CsScTe2 (C2/c) / LDA / hole mass (harmonic mean over directions) 0.965 m_e
Mg2NaCsAsP (No. 44) / PBEsol+D3(BJ) / hole mass (harmonic mean over directions) 0.600 m_e / energy of mixing from CsNaMg2P2 and CsNaMg2As2 in the P4mm structure 1.434 meV/atom
Ir3CoSb4S4 (No. 146) / BLYP+U / hole mass (harmonic mean over directions) 0.497 m_e
Na3HF2 (Immm) / HLE16 (remark: doubtful) / hole mass (harmonic mean over directions) 4.195 m_e
BiAl5As2Se3 (No. 25) / HSE12s+SOC / hole mass (harmonic mean over directions) 0.262 m_e / energy of mixing from Al5As3Se3 and Al5Bi3Se3 in the Pmm2 structure 19.13 meV/atom
Al2Si2O7 (No. 12) / mBJ (remark: doubtful) / hole mass (harmonic mean over directions) 3.056 m_e
Y2ScInN4 (Pmmm) / AK13 / hole mass (harmonic mean over directions) 0.448 m_e
MgSc2HfO6 (R3) / HSE (remark: doubtful) / hole mass (harmonic mean over directions) 1.314 m_e